Simulation summary

crystal; space group; theory; electron effective mass m* [mₑ]
Ta3Se2; Aem2; r2SCAN+rVV10; 0.68
YB12H12; C2/c; r2SCAN; 1.50
K2Ga3; I4/mmm; r2SCAN; 0.28
KSb3O4Br2; Amm2; r2SCAN; 0.62
Sr2AlRuO6; R-3m; r2SCAN; 2.50
KV(CO3)2; P-1; r2SCAN+U; 5.80
Bi6GeSe10; R-3m; r2SCAN+rVV10; 0.19
CeCuS2; P21/c; r2SCAN; 4.70
KSbPo2; C2/c; r2SCAN+rVV10; 0.34
Li2Ga3SbO8; R-3m; r2SCAN; 0.38
Cs2LiPuI6; C2/m; r2SCAN+rVV10; 30.00
Zn2I3Br; Pmm2; r2SCAN+rVV10; 0.29
BaCe2CuSe5; I4/mcm; r2SCAN+rVV10; 13.00
MnH2I4; P-1; r2SCAN+U+rVV10; 1.80
C18H12F2O6; P21/c; r2SCAN+rVV10; 3.90
BiMnCl6; C2; r2SCAN+U+rVV10; 3.60
C5H2S4; P212121; r2SCAN+rVV10; 1.40
SrFeIrO6; P312; r2SCAN+U; 4.70
MgSb2Se4; Cmc21; r2SCAN+rVV10; 0.35
LiBiCu2F8; I422; r2SCAN; 35.00
CsTiSnBr6; C2; r2SCAN+U+rVV10; 11.00
KNdPdO3; C2/m; r2SCAN; 0.53
PbTmCuSe3; Pnma; r2SCAN; 0.57
PtI3; C2/c; r2SCAN+rVV10; 0.41